transition-state theory on r²SCAN-D4//PBE0-D3(BJ) predicts that the gas-phase reaction Ga(iPr-amd)3 + H2O → Ga(OH)(iPr-amd)2 + HiPr-amd (iPr-amd: N,N'-diisopropylacetamidinato) (remark: not checked against measurements; the barrier from the reactants' complex may be much higher) has a log10 of the pseudo-first-order rate constant in s⁻¹ at 100 Pa of co-reactant and 200 °C of -1.4, a log10 of the pseudo-first-order rate constant in s⁻¹ at 100 Pa of co-reactant and 300 °C of -0.9 and a log10 of the pseudo-first-order rate constant in s⁻¹ at 100 Pa of co-reactant and 400 °C of -0.4.

transition-state theory on CCSD(T)//PBE0-D3(BJ) gives the gas-phase reaction RuF3 + NH3 → RuF2(NH2) + HF (remark: not checked against measurements; the saddle lies below the separated products; a ground state's spin is unsure; the program warned about an electronic state; the reactants first form a complex; the products need a change of spin; the barrier from the reactants' complex may be much higher) a log10 of the pseudo-first-order rate constant in s⁻¹ at 100 Pa of co-reactant and 300 °C of 6.7 and a log10 of the pseudo-first-order rate constant in s⁻¹ at 100 Pa of co-reactant and 400 °C of 6.1.

transition-state theory on r²SCAN-D4//PBE0-D3(BJ) predicts that the gas-phase reaction Fe(Me-amd)3 + H2O → Fe(OH)(Me-amd)2 + HMe-amd (Me-amd: N,N'-dimethylacetamidinato) (remark: not checked against measurements; the saddle lies below the separated products; a ground state's spin is unsure; the barrier from the reactants' complex may be much higher) has a log10 of the pseudo-first-order rate constant in s⁻¹ at 100 Pa of co-reactant and 200 °C of 1.7, a log10 of the pseudo-first-order rate constant in s⁻¹ at 100 Pa of co-reactant and 300 °C of 1.8 and a log10 of the pseudo-first-order rate constant in s⁻¹ at 100 Pa of co-reactant and 400 °C of 1.8.

transition-state theory on CCSD(T)//PBE0-D3(BJ) predicts that the gas-phase reaction NiCl2 + NH3 → NiCl(NH2) + HCl (remark: not checked against measurements; the saddle lies below the separated products; the program warned about an electronic state; a large T1 diagnostic; the barrier from the reactants' complex may be much higher) has a log10 of the pseudo-first-order rate constant in s⁻¹ at 100 Pa of co-reactant and 200 °C of -3.3, a log10 of the pseudo-first-order rate constant in s⁻¹ at 100 Pa of co-reactant and 300 °C of -1.9 and a log10 of the pseudo-first-order rate constant in s⁻¹ at 100 Pa of co-reactant and 400 °C of -0.9.

transition-state theory on PBE0-D3(BJ) gives the gas-phase reaction TiEt4 + H2S → TiEt3(SH) + C2H6 (remark: not checked against measurements; the barrier from the reactants' complex may be much higher) a log10 of the pseudo-first-order rate constant in s⁻¹ at 100 Pa of co-reactant and 300 °C of -0.5 and a log10 of the pseudo-first-order rate constant in s⁻¹ at 100 Pa of co-reactant and 400 °C of -0.2.

transition-state theory on r²SCAN-D4//PBE0-D3(BJ) predicts that the gas-phase reaction Sc(OEt)3 + H2O → Sc(OH)(OEt)2 + EtOH (remark: not checked against measurements; the saddle lies below the separated products; the reactants first form a complex; the barrier from the reactants' complex may be much higher) has a log10 of the pseudo-first-order rate constant in s⁻¹ at 100 Pa of co-reactant and 200 °C of 6.8.